Simulation summary

Within SCAN, cubic NiSeTe (space group P213) (remark: doubtful: it includes the strain energy of another functional's geometry) is found to have a heat of formation of -0.20 eV per atom.